First-principles data

silicon diselenide (I4̄2d, No. 122) / r2SCAN / computed band gap E_g: 2.86 eV [observed: SiSe2 (phase not stated): band gap 2.4 eV]
PbSn4Te5 (I4/mmm) / HSE06 / computed band gap E_g: 0.35 eV
SbIO5 (C2/c) / HSE06 / computed band gap E_g: 3.49 eV
F₆HgNa₂ (Pnnm, No. 58) / HSE06 / computed band gap E_g: 2.43 eV
As₁₂CeRu₄ (Im3̄, No. 204) / r2SCAN / computed band gap E_g: 0.00 eV [observed: optical gap 0.1 eV (filled skutterudite, optical)]
Be₃Se₄Zn (R3m, No. 160) / HSE06 / computed band gap E_g: 3.12 eV
N₂YZr (R3̄m, No. 166) / r2SCAN+rVV10 / computed band gap E_g: 0.00 eV
CaF₆Ge (R3̄, No. 148) / HSE06 / computed band gap E_g: 8.95 eV